Simulation summary

* Al(CH₃)₂ on Al-precovered (17.1 nm⁻²), Al-terminated Al₃Ti(110), surface cell area 1.4 nm²: RPBE//rev-vdW-DF2 (remark: the same calculation in rev-vdW-DF2 missed its lab check on clean surfaces) formation energy (against Al(s), CH4(g) and H2(g)) 1.30 eV